Relaxed structures from a DFT study of interstitial Ar in YAl3N4 (Cm)

They can include metastable forms and reference structures, such as a clean host or a free molecule. Learned potentials proposed many of the starting structures, and made any amorphous part.

A periodic cell (Al27ArN36Y9, charge +2), relaxed in r2SCAN with forces of up to 0.13 eV/Å left:
73
Lattice="0 -9.8123 0 9.1326 0 5.0285 -8.6343 -4.9061 5.0669" pbc="T T T"
N -0.451 -4.774 1.086
N 0.051 -1.393 1.332
N 0.209 -7.861 1.436
N 1.428 -6.822 1.527
Al 1.233 -4.852 2.007
Al 1.759 -1.697 2.029
Al 1.823 -8.437 2.281
Al -1.365 -11.371 2.489
Al -1.363 -8.04 2.54
Al -1.508 -4.845 2.576
N -1.228 -9.708 3.452
N 4.892 -8.17 3.471
N -1.257 -6.469 3.543
N -1.267 -3.188 3.497
N 4.897 -1.603 3.505
N 5.13 -4.902 3.729
Al -5.483 -11.434 3.808
N -4.647 -9.787 3.864
N 1.175 -4.868 3.867
N -4.665 -3.257 3.905
N 1.267 -1.648 3.905
N -4.702 -6.578 3.973
N 1.297 -8.223 4.053
Al -5.66 -8.204 4.406
Al -5.525 -4.92 4.448
Al 0.393 -9.83 4.47
Al 0.389 -6.519 4.482
Al 0.366 -3.252 4.459
Al 6.438 -8.263 4.601
Al 6.452 -1.497 4.614
Y 3.243 -4.888 4.812
Al 6.665 -4.852 4.882
Y 3.241 -1.632 4.943
Y 3.301 -8.124 4.998
Y -8.526 -14.478 5.093
Y -2.759 -13.055 5.108
Y -2.72 -9.82 5.071
Y -2.785 -6.582 5.128
N -6.437 -8.272 6.213
N 3.465 -9.799 6.282
N 3.37 -6.444 6.287
N 3.397 -3.314 6.254
N -2.27 -11.434 6.389
N 0.22 -9.817 6.431
N -2.349 -8.225 6.403
N -2.51 -4.908 6.404
N 0.191 -3.34 6.448
N 6.079 -8.127 6.524
N 0.176 -6.495 6.47
N 6.044 -1.606 6.54
Ar -4.967 -10.73 6.586
N -5.788 -4.949 6.569
N 5.965 -4.901 6.686
Al -0.562 -11.48 7.004
Al 5.133 -9.746 7.074
Al -0.612 -8.162 7.061
Al -0.798 -4.915 7.127
Al 5.061 -3.293 7.073
Al 5.005 -6.501 7.15
Al 1.922 -9.756 7.295
Al 1.906 -3.371 7.336
Al 1.904 -6.499 7.4
Al -3.929 -4.908 7.569
Al -3.012 -11.415 8.035
Al -3.092 -8.182 8.037
N 1.965 -11.454 8.162
N 1.933 -8.181 8.285
N 2.005 -4.913 8.463
N -1.382 -11.523 9.006
N -1.407 -8.071 8.992
N -1.283 -4.876 9.049
Y 0.609 -11.308 9.878
Y 0.586 -7.935 10.04

A periodic cell (Al27ArN36Y9, charge +4), relaxed in HSE06 with forces of up to 0.19 eV/Å left:
73
Lattice="0 -9.8123 0 9.1326 0 5.0285 -8.6343 -4.9061 5.0669" pbc="T T T"
Y -0.018 -9.838 0.084
Y -0.119 -6.565 0.083
Y -0.127 -3.205 0.087
N 0.111 -4.907 1.38
N 0.134 -8.191 1.457
N 0.212 -1.616 1.479
N 2.791 -0.044 1.59
Al -3.484 -9.766 2.062
Al 1.901 -1.656 2.204
Al 1.568 -4.465 2.325
Al 1.571 -8.687 2.403
Al -1.361 -4.902 2.547
Al 4.558 -9.829 2.557
Al -1.332 -8.097 2.589
Al -1.288 -1.658 2.56
Al 5.325 -6.542 2.977
N -4.905 -9.531 3.339
N -1.497 -9.799 3.518
N -1.213 -6.497 3.541
N -1.167 -3.279 3.493
N 4.705 -8.217 3.628
N 4.706 -4.898 3.593
N 4.596 -1.689 3.565
N -4.234 -12.1 4.009
N -4.7 -6.566 3.981
N 7.063 -6.535 3.956
N -4.31 -3.812 3.962
N 7.22 -0.023 4.019
N 1.275 -11.397 4.108
N 1.319 -4.839 4.11
N 1.233 -8.252 4.162
Al -5.69 -8.037 4.408
Al -5.572 -4.986 4.531
Al 6.298 -1.647 4.454
Al 0.196 -9.823 4.634
Al 6.349 -8.265 4.587
Al 0.37 -6.498 4.59
Al 6.321 -4.792 4.589
Al 0.375 -3.226 4.601
Y -3.224 -10.004 5.037
Y -2.788 -6.545 5.106
Y -2.583 -13.102 5.206
Y 3.205 -11.195 5.209
Y 3.217 -8.13 5.243
Y 3.268 -4.677 5.212
N -2.705 -8.3 6.328
N 3.313 -6.425 6.42
N 6.187 -1.637 6.416
Ar -5.749 -11.5 6.462
N -2.48 -11.364 6.46
N 6.121 -8.062 6.505
N 0.031 -6.531 6.543
N -2.627 -4.981 6.541
N 6.065 -4.875 6.506
N 0.017 -3.29 6.539
N 0.048 -9.753 6.552
N -5.839 -8.201 6.562
N 3.386 -2.946 6.69
N 3.506 -9.756 6.982
Al -1.011 -8.178 7.111
Al -0.787 -11.404 7.16
Al 5.052 -6.453 7.18
Al -0.927 -4.949 7.217
Al 5.28 -3.249 7.251
Al 1.671 -13.095 7.526
Al 1.752 -6.456 7.51
Al 1.573 -9.661 7.619
Al -4.043 -8.214 7.588
Al 3.514 -11.362 8.171
N 1.687 -11.378 8.412
N 1.815 -8.06 8.533
N 1.93 -4.853 8.531
N -1.469 -8.156 8.979

A periodic cell (Al27ArN36Y9, charge +3, net moment 1 μB), relaxed in HSE06 with forces of up to 0.53 eV/Å left:
73
Lattice="0 -9.8123 0 9.1326 0 5.0285 -8.6343 -4.9061 5.0669" pbc="T T T"
Y -0.064 -6.521 0.044
Y -0.051 -9.815 0.063
Y -0.041 -3.217 0.056
N 0.097 -8.152 1.409
N 0.107 -4.897 1.398
N 0.16 -1.605 1.434
N 2.767 -3.258 1.583
N 2.761 -0.037 1.584
Al 1.841 -1.645 2.19
Al 1.531 -8.652 2.353
Al 1.558 -4.452 2.352
Al -1.335 -11.406 2.541
Al 4.576 -3.273 2.535
Al 4.595 -9.808 2.553
Al -1.368 -8.119 2.573
Al -1.369 -4.892 2.554
Al 5.351 -6.511 3.003
N -1.301 -9.773 3.531
N -1.241 -6.498 3.539
N -1.194 -3.249 3.481
N 4.664 -1.636 3.527
N 4.751 -8.186 3.589
N 4.73 -4.862 3.622
N -4.686 -9.67 3.827
N -4.283 -12.296 3.944
N 7.205 -9.802 4.019
N -4.725 -6.602 4.003
N 7.084 -6.499 4.009
N 7.194 -3.213 3.991
N 1.233 -11.405 4.062
N 1.223 -8.201 4.101
N 1.284 -4.84 4.123
N -4.415 -3.832 4.13
Al -5.599 -8.185 4.408
Al 6.295 -1.599 4.503
Al 0.267 -9.805 4.617
Al 6.344 -8.242 4.625
Al 0.345 -6.507 4.585
Al -5.655 -5.093 4.559
Al 6.333 -4.761 4.635
Al 0.351 -3.215 4.591
Y 3.172 -11.429 5.103
Y -2.903 -9.901 5.084
Y 3.198 -8.174 5.125
Y -2.81 -6.524 5.111
Y -2.563 -13.079 5.218
Y 3.239 -4.779 5.217
Ar -5.695 -11.465 6.384
N -2.67 -8.215 6.407
N 3.308 -6.502 6.416
N -2.448 -11.406 6.511
N 6.077 -11.355 6.489
N 3.338 -9.86 6.54
N 0.024 -9.731 6.54
N 6.053 -8.067 6.546
N -2.596 -4.958 6.519
N 0.046 -3.286 6.544
N 0.047 -6.532 6.559
N 6.033 -4.856 6.568
N 3.405 -3.081 6.688
Al 5.2 -9.644 7.104
Al 5.244 -3.203 7.135
Al -0.746 -11.397 7.179
Al -0.979 -8.144 7.163
Al 5.011 -6.489 7.198
Al -0.906 -4.94 7.219
Al 1.657 -9.661 7.464
Al 1.783 -6.519 7.513
Al 1.726 -3.298 7.535
Al 3.547 -11.196 8.179
N 1.719 -11.376 8.356
N 1.881 -8.127 8.505
N 1.905 -4.902 8.53

A periodic cell (Al27ArN36Y9, charge +2), relaxed in HSE06 with forces of up to 0.20 eV/Å left:
73
Lattice="0 -9.8123 0 9.1326 0 5.0285 -8.6343 -4.9061 5.0669" pbc="T T T"
N -0.454 -8.049 1.082
N 0.045 -4.667 1.325
N 0.207 -1.322 1.427
N 1.409 -10.103 1.523
Al 1.228 -8.128 2.006
Al 1.753 -4.971 2.026
Al 1.82 -1.898 2.281
Al -1.36 -11.313 2.539
Al -1.362 -4.831 2.49
Al -1.508 -8.118 2.572
N -1.258 -9.742 3.544
N -1.267 -6.462 3.498
N 4.897 -4.873 3.511
N -1.23 -3.168 3.456
N 4.888 -1.625 3.478
N 5.125 -8.169 3.728
Al -5.479 -4.891 3.799
N 1.184 -8.139 3.866
N -4.658 -6.525 3.908
N 1.274 -4.919 3.906
N -4.641 -3.245 3.868
N -4.697 -9.848 3.978
N 1.305 -1.682 4.052
Al -5.665 -11.475 4.404
Al -5.525 -8.19 4.445
Al 0.391 -9.789 4.478
Al 0.369 -6.524 4.456
Al 0.395 -3.288 4.468
Al 6.454 -4.765 4.617
Al 6.438 -1.719 4.602
Y 3.246 -8.156 4.822
Al 6.66 -8.121 4.881
Y 3.244 -4.901 4.945
Y 3.303 -11.396 5.003
Y -8.546 -11.214 5.016
Y -2.716 -13.087 5.074
Y -2.78 -9.849 5.13
Y -8.525 -7.943 5.092
Y -2.754 -6.512 5.108
N -6.45 -11.547 6.207
N 3.37 -9.716 6.284
N 3.396 -6.579 6.253
N 3.464 -3.258 6.283
N -2.349 -11.491 6.401
N -2.511 -8.177 6.4
N 0.192 -6.608 6.447
N -2.273 -4.891 6.385
N 0.222 -3.275 6.429
N 6.079 -11.398 6.525
N 0.178 -9.763 6.468
N 6.043 -4.875 6.543
Ar -4.981 -14.013 6.576
N -5.791 -8.221 6.569
N 5.964 -8.172 6.686
Al -0.563 -4.936 6.999
Al -0.609 -11.43 7.059
Al -0.797 -8.184 7.128
Al 5.062 -6.563 7.073
Al 5.134 -3.203 7.075
Al 5.004 -9.773 7.152
Al 1.907 -6.639 7.339
Al 1.923 -3.215 7.298
Al 1.907 -9.769 7.401
Al -3.922 -8.178 7.573
Al -3.085 -11.45 8.037
Al -3.012 -4.87 8.032
N 1.963 -4.911 8.174
N 1.927 -11.451 8.287
N 2.004 -8.182 8.465
N -1.402 -11.342 8.994
N -1.382 -4.979 9.004
N -1.279 -8.144 9.052
Y 0.6 -4.771 9.882

A periodic cell (Al27ArN36Y9, charge +1, net moment 1 μB), relaxed in HSE06 with forces of up to 0.13 eV/Å left:
73
Lattice="0 -9.8123 0 9.1326 0 5.0285 -8.6343 -4.9061 5.0669" pbc="T T T"
Y -0.006 -6.547 0.012
N -0.123 -8.274 1.277
N -0.123 -4.82 1.275
N 0.142 -1.64 1.42
Al 1.556 -8.312 2.008
Al 1.558 -4.776 2.005
Al 1.849 -1.638 2.141
Al -1.435 -8.206 2.536
Al -1.434 -4.888 2.535
Al -1.361 -1.641 2.5
Ar 3.352 -6.55 2.655
N -1.281 -9.833 3.526
N -1.25 -6.547 3.473
N -1.28 -3.261 3.524
N 4.721 -1.641 3.459
N 4.982 -8.268 3.622
N 4.98 -4.828 3.622
N 1.239 -8.184 3.886
N 1.24 -4.902 3.884
N -4.684 -13.046 3.974
N 1.279 -11.448 3.998
N -4.685 -9.848 3.972
N -4.655 -6.541 3.982
N 7.193 -6.543 4.036
Al -5.674 -11.447 4.238
Al 0.365 -9.807 4.474
Al -5.532 -8.189 4.47
Al 0.365 -6.543 4.458
Al -5.532 -4.894 4.471
Al 0.366 -3.279 4.473
Al 6.339 -1.638 4.494
Al 6.465 -8.347 4.725
Al 6.464 -4.741 4.725
Y 3.235 -8.2 4.968
Y 3.235 -4.888 4.969
Y -2.768 -13.045 5.126
Y 3.217 -11.451 5.068
Y -2.772 -9.86 5.127
Y -2.731 -6.546 5.079
N -6.559 -11.445 5.969
N 3.351 -6.545 6.296
N 3.37 -9.784 6.36
N -2.557 -8.192 6.409
N -2.557 -4.902 6.41
N 3.371 -3.305 6.362
N -2.327 -11.453 6.465
N 0.157 -9.749 6.476
N 0.112 -6.543 6.487
N 0.158 -3.338 6.474
N 6.011 -1.638 6.517
N -5.858 -14.676 6.554
N -5.857 -8.223 6.553
N 5.99 -8.196 6.618
N 5.992 -4.891 6.618
Al -0.566 -11.45 7.068
Al -0.842 -8.162 7.135
Al 5.016 -6.543 7.144
Al -0.842 -4.925 7.135
Al 5.043 -9.821 7.154
Al 5.044 -3.266 7.155
Al 1.869 -9.754 7.425
Al 1.894 -6.546 7.442
Al 1.869 -3.337 7.426
Al -3.961 -8.195 7.592
Al -3.962 -4.9 7.592
Al -3.002 -11.453 8.118
N 1.818 -11.451 8.283
N 2.022 -8.165 8.445
N 2.022 -4.926 8.446
N -1.348 -8.105 9.033
N -1.347 -4.982 9.033
Y 0.551 -8.093 10.062
Y 0.551 -5 10.063

A periodic cell (Al27ArN36Y9), relaxed in HSE06 with forces of up to 0.12 eV/Å left:
73
Lattice="0 -9.8123 0 9.1326 0 5.0285 -8.6343 -4.9061 5.0669" pbc="T T T"
N -0.441 -8.175 1.132
N -0.082 -4.826 1.353
N -0.078 -1.709 1.355
Al 1.382 -8.172 1.874
Al 1.675 -4.917 2.009
Al 1.678 -1.612 2.009
Al -1.445 -11.456 2.528
Al -1.446 -4.891 2.529
Al -1.492 -8.174 2.638
N 4.878 -4.901 3.52
N -1.287 -3.267 3.523
N 4.88 -1.639 3.521
N -1.31 -9.834 3.555
N -1.308 -6.514 3.554
N 1.183 -8.171 3.769
N 5.224 -8.177 3.929
N 1.26 -4.921 3.895
N 1.263 -1.607 3.895
N -4.729 -13.076 3.961
N -4.723 -9.843 3.981
N -4.723 -6.499 3.982
Al -5.707 -11.442 4.378
Al 0.355 -9.801 4.434
Al 0.356 -6.542 4.434
Al -5.705 -4.898 4.377
Al 0.387 -3.264 4.407
Al -5.555 -8.171 4.479
Al 6.428 -4.782 4.669
Al 6.429 -1.752 4.669
Y 3.243 -8.17 4.829
Y -8.549 -11.343 5.034
Y -8.572 -8.174 5.043
Al 6.73 -8.174 5.015
Y -8.546 -5.005 5.035
Y 3.221 -4.925 4.954
Y 3.222 -1.609 4.953
Y -2.739 -13.083 5.115
Y -2.816 -9.868 5.152
Y -2.814 -6.481 5.151
N -6.522 -11.418 6.13
N -6.517 -4.922 6.13
N 3.359 -9.742 6.254
N 3.359 -6.602 6.255
N 3.391 -3.266 6.264
N 0.17 -9.739 6.437
N -2.558 -8.175 6.402
N 0.171 -6.607 6.437
N 0.224 -3.267 6.398
N -2.316 -11.482 6.456
N -5.878 -8.171 6.537
N -2.315 -4.869 6.456
N 5.966 -11.45 6.584
N 5.966 -4.893 6.585
N 5.956 -8.171 6.795
Ar -4.743 -13.073 6.882
Al -0.562 -11.421 7.059
Al -0.834 -8.173 7.117
Al -0.562 -4.926 7.06
Al 4.981 -9.794 7.168
Al 4.982 -6.548 7.168
Al 5.001 -3.265 7.158
Al 1.904 -3.268 7.344
Al 1.899 -9.75 7.378
Al 1.9 -6.598 7.378
Al -3.979 -8.175 7.582
Al -3.012 -14.685 8.121
Al -3.013 -11.478 8.122
N 1.883 -11.43 8.245
N 1.885 -4.918 8.244
N 2.02 -8.174 8.426
N -1.345 -8.173 9.038
N -1.38 -11.329 9.051
N -1.378 -5.018 9.051

A periodic cell (Al27ArN36Y9, charge -1, net moment 1 μB), relaxed in HSE06 with forces of up to 0.11 eV/Å left:
73
Lattice="0 -9.8123 0 9.1326 0 5.0285 -8.6343 -4.9061 5.0669" pbc="T T T"
N 0.174 -8.169 1.356
N 0.276 -4.891 1.391
N -0.154 -1.741 1.388
Ar 3.142 -9.363 1.888
Al 1.607 -1.976 2.076
Al 1.801 -4.833 2.448
Al -1.375 -8.172 2.491
Al 1.424 -7.56 2.505
Al -1.276 -4.856 2.505
N 2.87 -3.31 2.536
Al -1.491 -11.438 2.576
N 2.848 -6.43 2.608
Al 4.775 -6.477 2.703
Al 4.762 -3.243 2.682
N -1.381 -9.764 3.512
N -1.243 -6.53 3.46
N 5.091 -8.134 3.585
N -4.414 -6.493 3.588
N 5.044 -4.863 3.591
N -1.38 -3.256 3.564
N 5.061 -1.602 3.607
N -4.715 -9.664 3.77
N -4.745 -3.382 3.806
N 1.098 -11.351 3.935
Al -5.53 -11.411 3.99
Al -5.577 -7.877 4.022
Al -5.638 -5.15 3.959
N 1.07 -8.132 4.178
N 1.018 -4.841 4.199
Al 0.23 -9.782 4.527
Al 6.611 -8.042 4.62
Al 0.239 -6.472 4.649
Al 6.574 -4.855 4.556
Al 0.242 -3.177 4.559
Y 3.192 -1.651 4.75
Al 6.568 -1.723 4.711
Y 3.25 -8.102 4.789
Y 3.204 -4.864 4.793
Y -8.35 -11.418 5.014
Y -8.356 -8.152 4.986
Y -2.909 -13.069 5.128
Y -2.913 -9.766 5.092
Y -2.766 -6.479 5.063
Y -8.382 -5.019 5.1
N -6.413 -6.483 5.302
N 3.374 -9.792 6.105
N 3.42 -6.506 6.179
N 3.398 -3.23 6.183
N -2.593 -11.408 6.421
N -2.596 -8.121 6.408
N -2.35 -4.865 6.404
N 0.087 -12.957 6.493
N 0.014 -9.781 6.477
N 6.137 -8.148 6.457
N 0.035 -6.546 6.52
N 6.183 -4.852 6.455
N 5.992 -11.432 6.579
Al 5.194 -6.485 6.862
Al 5.036 -9.745 6.964
Al 5.066 -3.303 7.006
Al -0.85 -11.386 7.143
Al -0.594 -4.836 7.109
Al 1.853 -9.775 7.198
Al -0.864 -8.158 7.154
Al 1.826 -6.545 7.2
Al 1.872 -3.208 7.244
N 1.961 -8.163 8.126
Al -2.983 -4.888 8.08
N 1.835 -4.873 8.124
N 1.965 -11.388 8.171
N -1.279 -4.877 9.043
N -1.166 -11.377 9.063
N -1.191 -8.155 9.059

A periodic cell (Al27ArN36Y9, charge -2), relaxed in HSE06:
73
Lattice="0 -9.8123 0 9.1326 0 5.0285 -8.6343 -4.9061 5.0669" pbc="T T T"
N 0.169 -8.174 1.366
N 0.271 -4.889 1.408
N -0.167 -1.746 1.382
Ar 3.147 -9.387 1.906
Al 1.595 -1.988 2.075
Al -1.378 -8.176 2.501
Al 1.455 -7.562 2.487
Al -1.286 -4.848 2.515
Al 1.81 -4.846 2.451
N 2.873 -3.311 2.541
Al -1.506 -11.437 2.577
Al 4.787 -6.472 2.71
Al 4.77 -3.245 2.681
N 2.858 -6.431 2.776
N -1.407 -9.769 3.528
N -1.257 -6.526 3.461
N 5.101 -8.136 3.589
N -4.409 -6.501 3.585
N 5.053 -4.853 3.598
N -1.409 -3.248 3.581
N 5.071 -1.6 3.594
N -4.72 -9.616 3.708
N -4.746 -3.447 3.751
N 1.082 -11.354 3.926
Al -5.632 -5.154 3.929
Al -5.57 -7.888 3.985
Al -5.536 -11.412 4.156
N 1.05 -8.143 4.159
N 1 -4.829 4.2
Al 0.213 -9.786 4.532
Al 6.624 -8.036 4.619
Al 0.236 -6.474 4.63
Al 6.587 -4.856 4.555
Al 0.221 -3.173 4.569
Al 6.576 -1.724 4.706
Y 3.187 -1.649 4.727
Y 3.241 -8.081 4.771
Y 3.197 -4.87 4.789
Y -8.327 -11.417 5.026
Y -8.344 -8.165 4.984
Y -2.975 -13.046 5.135
Y -2.983 -9.784 5.091
Y -2.771 -6.475 5.065
Y -8.37 -5.014 5.1
N -6.426 -6.487 5.296
N 3.366 -9.789 6.069
N 3.424 -6.504 6.188
N 3.394 -3.216 6.155
N -2.559 -11.403 6.444
N -2.596 -8.132 6.398
N 6.148 -8.145 6.447
N 6.191 -4.853 6.445
N -2.347 -4.847 6.396
N 0.107 -12.951 6.5
N 0.036 -9.782 6.48
N 0.028 -6.547 6.504
N 5.992 -11.432 6.562
Al 5.021 -9.745 6.946
Al 5.204 -6.486 6.861
Al 5.052 -3.304 6.997
Al -0.828 -11.383 7.149
Al -0.858 -8.169 7.141
Al -0.582 -4.827 7.097
Al 1.882 -9.788 7.204
Al 1.817 -6.545 7.19
Al 1.9 -3.19 7.255
N 1.949 -8.157 8.114
Al -2.968 -4.883 8.078
N 1.826 -4.877 8.111
N 1.99 -11.384 8.183
N -1.268 -4.878 9.037
N -1.153 -11.374 9.063
N -1.179 -8.154 9.05

A periodic cell (Al27ArN36Y9, charge +2), relaxed in HSE06 with forces of up to 0.20 eV/Å left:
73
Lattice="0 -9.8123 0 9.1326 0 5.0285 -8.6343 -4.9061 5.0669" pbc="T T T"
N 0.311 -4.898 1.371
N 0.329 -1.629 1.378
N 0.275 -8.171 1.473
Al -3.081 -3.231 1.982
Al -1.234 -8.178 2.538
Al 1.772 -4.882 2.478
Al 1.779 -1.624 2.496
Al -1.095 -11.338 2.554
Al 1.727 -8.161 2.649
Al -1.108 -4.983 2.551
N 2.793 -3.264 2.604
N 2.766 -6.511 2.696
Al 4.674 -3.295 2.743
N 2.77 -9.823 2.751
Al 4.655 -9.824 2.791
Al 4.653 -6.568 2.763
Al -5.421 -8.045 3.2
N -1.569 -3.257 3.368
N -1.34 -9.768 3.523
N -1.367 -6.568 3.502
N -4.543 -9.692 3.584
N -4.521 -6.415 3.592
N 4.962 -8.184 3.675
N 4.981 -4.926 3.659
N 4.981 -1.658 3.666
N 0.903 -11.476 4.213
N 0.895 -4.875 4.203
N 1.036 -8.166 4.401
Al 6.568 -8.164 4.499
Al 6.592 -4.916 4.498
Al 6.594 -1.611 4.499
Al 0.094 -3.266 4.629
Al 0.175 -9.801 4.661
Al 0.156 -6.547 4.654
Y 3.139 -4.994 4.8
Y 3.146 -1.766 4.818
Y 3.228 -8.27 4.975
Y -3.087 -13.115 5.064
Y -8.391 -11.461 5.093
Y -2.914 -9.823 5.098
Y -8.329 -8.169 5.058
Y -2.911 -6.553 5.12
Y -8.412 -4.889 5.093
Ar -5.73 -13.197 5.327
N -2.774 -11.536 6.395
N 3.434 -10.022 6.359
N -2.733 -8.203 6.45
N 6.271 -8.159 6.425
N 3.404 -6.525 6.4
N 6.396 -4.95 6.411
N -2.769 -4.852 6.419
N 6.425 -1.523 6.412
N -0.182 -13.084 6.52
N -0.202 -9.829 6.545
N -0.22 -6.534 6.537
N 3.375 -3.447 6.489
Al 5.48 -9.779 6.894
Al 5.55 -6.523 6.945
Al -1.039 -11.47 7.164
Al 1.538 -9.82 7.236
Al -1.029 -8.185 7.19
Al 1.52 -6.572 7.236
Al -1.034 -4.886 7.17
Al 1.525 -3.294 7.313
N 4.309 -3.164 7.747
Al 3.592 -5.047 7.778
Al 3.616 -11.167 7.933
N 1.888 -8.193 8.119
N 1.832 -11.443 8.166
N 1.804 -4.954 8.172
N -1.208 -4.878 9.047
N -1.193 -11.458 9.05
N -1.173 -8.17 9.089

A periodic cell (Al27ArN36Y9), relaxed in HSE06:
73
Lattice="0 -9.8123 0 9.1326 0 5.0285 -8.6343 -4.9061 5.0669" pbc="T T T"
N 0.177 -8.421 1.254
N 0.214 -5.181 1.32
N 0.209 -1.862 1.331
Al 2.197 -8.085 1.705
Al 2.161 -4.835 1.816
Al 2.155 -1.571 1.819
Al -1.618 -8.188 2.167
Al -1.609 -4.933 2.215
Al -1.615 -1.636 2.196
Al 0.48 -9.577 2.957
Al 0.477 -6.323 3.021
N -1.345 -9.803 3.104
N -1.339 -6.566 3.138
N -1.358 -3.273 3.115
Al 0.458 -3.027 3.116
N 4.601 -8.164 3.423
N 1.454 -7.903 3.375
N 4.544 -4.9 3.491
N 1.33 -4.654 3.543
N 4.537 -1.607 3.485
N 1.34 -11.181 3.55
N -4.422 -9.781 4.007
N -4.411 -6.537 4.019
N -4.383 -3.262 4.032
N 6.925 -9.81 4.249
N 6.904 -6.553 4.258
N 6.894 -3.261 4.342
Al -5.264 -11.428 4.497
Al -5.294 -8.153 4.528
Al -5.278 -4.894 4.5
Al 6.094 -8.185 4.598
Al 6.072 -4.921 4.638
Al 6.064 -1.616 4.634
Y -2.48 -9.777 5.048
Y 3.018 -8.198 4.967
Y 2.94 -4.931 5.045
Y 2.946 -11.465 5.058
Y -2.463 -6.554 5.077
Y -2.415 -3.257 5.079
Ar 0.149 -8.416 5.487
N -5.567 -11.36 6.397
N -2.45 -11.4 6.438
N 3.16 -9.817 6.394
N -5.62 -8.119 6.448
N 3.171 -6.602 6.38
N -5.608 -4.863 6.412
N -2.466 -4.911 6.443
N 3.214 -3.311 6.395
N 5.755 -11.43 6.538
N -2.509 -8.174 6.514
N 5.753 -8.176 6.505
N 5.769 -4.924 6.545
Al 4.89 -9.798 7.14
Al 4.894 -6.554 7.144
Al 4.924 -3.275 7.155
N 0.045 -13.057 7.519
Al -0.969 -4.88 7.546
Al -3.956 -11.417 7.556
Al -0.977 -11.413 7.563
Al -4.01 -8.161 7.597
Al -3.971 -4.897 7.553
Al 1.936 -13.128 7.734
Al -1.043 -8.149 7.671
N 0.032 -6.523 7.672
Al 1.942 -9.852 7.801
N 0.044 -9.822 7.825
Al 1.93 -6.59 7.76
N 2.269 -11.503 8.668
N 2.241 -8.198 8.705
N 2.252 -4.935 8.66
Y 0.448 -11.674 9.869
Y 0.458 -8.435 9.942
Y 0.458 -5.179 9.889

A periodic cell (Al27ArN36Y9, charge -1, net moment 1 μB), relaxed in HSE06 with forces of up to 0.13 eV/Å left:
73
Lattice="0 -9.8123 0 9.1326 0 5.0285 -8.6343 -4.9061 5.0669" pbc="T T T"
N -0.456 -8.175 1.21
N -0.308 -4.896 1.243
N -0.305 -1.64 1.245
Al 1.369 -8.173 1.92
Al 1.525 -4.877 1.911
Al 1.528 -1.655 1.912
Al -1.495 -11.428 2.595
Al -1.495 -4.917 2.595
Al -1.55 -8.173 2.69
Al 5.429 -3.269 3.051
N -1.292 -3.266 3.53
N -1.387 -9.818 3.64
N -1.387 -6.527 3.639
N 5.092 -5.005 3.673
N 5.094 -1.536 3.675
N 1.171 -8.171 3.795
N 1.182 -4.93 3.797
N 1.183 -1.599 3.798
N -4.74 -13.077 3.977
N -4.783 -9.816 3.976
N 5.254 -8.176 3.952
N -4.784 -6.528 3.978
N 7.197 -3.268 3.991
Al -5.713 -11.438 4.372
Al 0.325 -9.808 4.422
Al -5.716 -8.172 4.396
Al 0.325 -6.535 4.422
Al -5.712 -4.904 4.373
Al 0.386 -3.265 4.371
Y 3.266 -8.171 4.846
Y 3.237 -4.858 4.756
Y 3.238 -1.671 4.758
Al 6.592 -4.905 4.859
Al 6.592 -1.63 4.86
Y -8.508 -11.422 5.017
Al 6.766 -8.174 5.045
Y -8.508 -4.927 5.017
Y -2.738 -13.082 5.118
Y -2.913 -9.834 5.254
Y -2.912 -6.518 5.255
N -6.538 -11.408 6.145
N -6.465 -8.173 6.147
N -6.538 -4.933 6.146
N 3.371 -9.809 6.188
N 3.371 -6.532 6.187
N 3.402 -3.266 6.202
N 0.212 -9.786 6.393
N 0.212 -6.56 6.392
N 0.253 -3.267 6.353
N -2.296 -11.488 6.463
N -2.401 -8.176 6.473
N -2.297 -4.863 6.464
N 5.949 -11.432 6.691
N 5.949 -4.909 6.692
N 5.929 -8.17 6.798
Ar -4.751 -13.074 6.909
Al -0.525 -11.443 7.036
Al -0.526 -4.903 7.036
Al -0.641 -8.174 7.057
Al 4.947 -9.807 7.17
Al 4.946 -6.534 7.171
Al 4.97 -3.265 7.154
Al 1.923 -9.797 7.301
Al 1.923 -6.549 7.301
Al 1.944 -3.267 7.288
Al -2.918 -14.649 8.166
Al -2.917 -11.516 8.166
N 1.903 -11.446 8.22
N 1.895 -8.173 8.25
N 1.904 -4.901 8.22
N -1.285 -11.416 9.043
N -1.285 -4.932 9.042
Y 0.566 -8.174 10.047
